crystal & symmetry & functional & formation enthalpy [eV/atom] \\
\hline
CsPdAlF6 & Pnma & DFT (r2SCAN) & -2.93 \\